Computed values

P4Ru (P-1)
functional: r2SCAN+rVV10
magnetic moment per atom: 0.00 μB/atom